Formula	Symmetry	Method	Remark	ΔE_mix vs. P-1 Mo2OsTe4 and P-1 W2OsTe4 [meV/atom]
triclinic Mo3Os2Te8W	P1	PBEsol+U	doubtful: it includes the strain energy of another functional's geometry	-4.719